rev-vdW-DF2 predicts that AlCl₃/γ-TiAl(110) (Al-terminated) has a shortest bond from adsorbate Al to surface Ti of 2.74 Å, a shortest bond from adsorbate Al to surface Al of 2.86 Å, a shortest bond from adsorbate Cl to surface Al of 2.36 Å and a longest Al-Cl bond length within the adsorbate of 2.36 Å.

rev-vdW-DF2 predicts that AlBrI adsorbed on Al-terminated Al3Ti(110) has a shortest bond from adsorbate Al to surface Ti of 2.58 Å, a shortest bond from adsorbate Al to surface Al of 2.89 Å, a shortest bond from adsorbate Br to surface Al of 2.75 Å, a shortest bond from adsorbate I to surface Al of 3.00 Å, a Al-Br bond length within the adsorbate of 2.43 Å and a Al-I bond length within the adsorbate of 2.64 Å.